First-principles data

compound & system & theory & remark & average absolute nuclear quadrupole coupling constant C_Q of ⁷¹Ga across all sites [MHz] & average absolute ⁷¹Ga NQCC (C_Q) across the 23 sites bonded to 4 O atoms [MHz] \\
\hline
low-density amorphous InGaZnO4 (4.75 g/cm³) & 24 Ga atoms, defect-free, quenched sample 8 & r²SCAN & such values missed their lab check; a learned potential made the glass & 17.6 & 17.3 \\